Computed values

Within HSE12s, P substituting for N (next to 4 Hf and 2 Zr) in Hf2Zr2NbN5 (I4mm) (1 in 25) is found to have an electronic density of states near the Fermi level (within about 0.4 eV) of 0.257 states/eV per atom.